compound & space group & system & theory & remark & result \\
\hline
InGaZnO₄ & No. 10 & migration of the Mg interstitial, with its cations ordered, path: the lowest for long-range travel along one line, charge +2 & GGA-PBEsol & not checked against measurements & diffusion barrier 0.98 eV; ΔVm (> 0 if the migration barrier rises under compression) -1.2 Å3; rate of change of the diffusion barrier with equibiaxial tensile strain in the (001) plane -55 meV/%; strain derivative of the migration barrier for uniaxial stress along [100] (tensile strain positive) -48 meV/% \\
SiO₂ (amorphous, dried, strained exposed Si, 1.4 free OH/nm²) & - & butanethiol adsorbed, 1.45 nm² cell & ωB97M-V//r2SCAN+rVV10 & not checked against measurements; one patch of a glass that a learned potential made; the slab has a lower form & ΔE_ads for the molecularly adsorbed state (negative = stable) -1.17 eV \\